crystal, space group, case, functional, Drude plasma energy ħω_p [eV]
KSe, P6_3/m, -, "r2SCAN, from the optical spectrum", 2.28
Cd3Lu2Sn3, Fmmm, "wavelength: 633, thickness: 10", "r2SCAN, from the optical spectrum", 5.49
Ga2Pd2Sr, I4/mmm, -, "r2SCAN, from the optical spectrum", 5.75
Ga2LiPd, Fm-3m, -, "r2SCAN, from the optical spectrum", 7.24
KS4Ta2, Pmm2, -, "r2SCAN+rVV10, from the optical spectrum", 2.07
Ga2MgY2, P4/mbm, "wavelength: 633, thickness: 10", "PBE, from the optical spectrum", 3.10
CdMgPd, Pnma, -, "r2SCAN, from the optical spectrum", 6.03
Cl2H3Sc2, R-3m, -, "r2SCAN+rVV10, from the optical spectrum", 2.73
AlReRuZr, F-43m, -, "r2SCAN+rVV10, from the optical spectrum", 5.28
CsTaTe3, P6_3/mmc, "wavelength: 633, thickness: 10", "r2SCAN, from the optical spectrum", 1.04
BePdSi, F-43m, "wavelength: 532, thickness: 10", "PBEsol, from the optical spectrum", 8.70
CuAuAl4, I41/amd, -, "r2SCAN, from the optical spectrum", 7.23
As2Ru2Yb, I4/mmm, "wavelength: 633, thickness: 10", "r2SCAN, from the optical spectrum", 3.44
full-Heusler HfInPd2, -, -, "r2SCAN, from the optical spectrum", 4.59
B2Mg2Pd, P6_3/mmc, -, "r2SCAN, from the optical spectrum", 5.66
Mg4Cd2In2Te, I4/mmm, -, "r2SCAN, from the optical spectrum", 6.23